DFT-PBEsol predicts that Ta$_3$Co$_7$NiAl (P3m1, #156) has a ΔE$_f$ of -0.3 eV per atom.